- added oxygen atom in amorphous NbN, ensemble average over cells: r²SCAN (remark: not checked against measurements; a most stable site has a host atom moved to another place, and a lower one may have been missed; a cell of the glass isn't fully settled; the settled glass's own saddles weren't calculated, which makes the barrier unsure; a learned potential made the glass) ΔZPE of the diffusion activation energy -0.01 eV
- an extra O atom in amorphous Ta2N, mean over cells: r²SCAN (remark: not checked against measurements; the glass itself settled at a site, which makes this unsure; a most stable site has a host atom moved to another place, and a lower one may have been missed; a cell of the glass isn't fully settled; the settled glass's own saddles weren't calculated, which makes the barrier unsure; a learned potential made the glass) ΔZPE of the diffusion activation energy 0.00 eV